Simulation summary

According to DFT (PBEsol), Ta₄Mn(110) surface (I4/m, tetragonal) (film thickness 10.2 Å) has an electron work function of 4.20 eV.

According to r2SCAN meta-GGA, Au₅Ag₆Cu(001) surface (Immm, orthorhombic) (film thickness 12.0 Å) has an electron work function of 4.54 eV.

At the r2SCAN+rVV10 level, the (110) surface of ZnInSn (F-43m) (4.6 Å film) shows an electron work function of 4.24 eV.

At the HISS level, the (10-11) surface of Pt2Sn3 (R-3c) (11.1 Å film) shows an electron work function of 4.48 eV.

According to r2SCAN meta-GGA, La₂Pd₂Sn(100) surface (P4/mbm, tetragonal) (film thickness 15.6 Å) has an electron work function of 2.61 eV.

At the HSE06 hybrid DFT level, ZrInSn(001) surface (Cmcm, orthorhombic) (film thickness 10.4 Å) shows an electron work function of 4.09 eV.

At the r2SCAN meta-GGA level, Fe₅Co₄Ni(101) surface (P4/m, tetragonal) (film thickness 10.3 Å) shows an electron work function of 4.10 eV.

At the DFT (PBEsol) level, TiVMoCo(110) surface (P4mm, tetragonal) (film thickness 10.6 Å) shows an electron work function of 4.46 eV.

According to HSE06 hybrid DFT, VIr₈Ni₂(100) surface (C2/m, monoclinic) (film thickness 19.5 Å) has an electron work function of 4.85 eV.

According to DFT (PBEsol), PdGaAl(100) surface (I4mm, tetragonal) (film thickness 5.0 Å) has an electron work function of 4.66 eV.

According to HSE06 hybrid DFT, Y₃PtZn₃Si₂(101̄0) surface (P6̄2m, hexagonal) (film thickness 5.9 Å) has an electron work function of 3.12 eV.

According to vdW-DF2, Ti₃Ru₂Pt(110) surface (P4/mmm, tetragonal) (film thickness 4.4 Å) has an electron work function of 4.54 eV.

According to DFT (PBEsol), Fe₂CoPtB₂(110) surface (Fmm2, orthorhombic) (film thickness 7.4 Å) has an electron work function of 4.82 eV.

According to r2SCAN meta-GGA, RhPtNi₂(110) surface (P4mm, tetragonal) (film thickness 5.7 Å) (remark: doubtful) has an electron work function of 5.09 eV.

At the HSE06 hybrid DFT level, Pt₂CuAl(100) surface (I4/mmm, tetragonal) (film thickness 6.0 Å) shows an electron work function of 4.93 eV.

According to MS-PBEl, orthorhombic PdSn(110) surface (film thickness 9.9 Å) has an electron work function of 4.30 eV.

At the BEEF-vdW level, MgIn₈(001) surface (I4/mmm, tetragonal) (film thickness 4.9 Å) shows an electron work function of 4.26 eV.

According to HSE06 hybrid DFT, BaIn₄Bi₂(100) surface (P4₂/mnm, tetragonal) (film thickness 9.1 Å) has an electron work function of 3.87 eV.

According to DFT (PBEsol), YWO₄(010) surface (C2/c, monoclinic) (film thickness 16.4 Å) has an electron work function of 3.57 eV.

According to r2SCAN meta-GGA, Pt₈Te(001) surface (I4/mmm, tetragonal) (film thickness 4.0 Å) has an electron work function of 5.37 eV.

According to r2SCAN meta-GGA, a thin film exposing the (101̄0) face of Hf₂Ni₄ZnIn (thickness of about 7 Å, with substitution of the outermost Ni by Pt) has an electron work function of 4.50 eV.

According to BEEF-vdW, Zr₄AgZn(110) surface (P4/mmm, tetragonal) (film thickness 4.6 Å) has an electron work function of 4.10 eV.

According to SCAN+rVV10, Rh₃Zn₂Sb(112̄0) surface (P3̄m1, trigonal) (film thickness 8.7 Å) has an electron work function of 4.94 eV.

According to DFT-LDA, a (110) film of MgSc3Ir2 (about 9 Å thick (on the ordered crystal's own axes)) has an electron work function of 3.26 eV.